When an O atom (neighbours Ga at 1.82 Å (which has 3 O), Zn at 2.01 Å (4 O), In at 2.06 Å (6 O); 2.92 Å from the defect) at an O vacancy (charge +1; the missing O was bonded to 1 Ga and 2 Zn; nearest metals Ga at 1.8 Å, Zn at 2.0 Å, Zn at 2.2 Å, Zn at 3.0 Å and Ga at 3.6 Å) in low-density amorphous structure of InGaZnO4 at 5.24 grams per cubic centimetre is calculated with LAK on r2SCAN geometries (remark: not checked against measurements; a learned potential made the glass; this form is never the stable one in HSE06), the isotropic component of the ¹⁷O hyperfine tensor is -59.6 MHz, the principal value of A(¹⁷O) with the smallest magnitude is -41.2 MHz, the oxygen-17 principal hyperfine parameter A of intermediate magnitude is -42.0 MHz and the principal value of A(¹⁷O) with the largest magnitude is -95.5 MHz.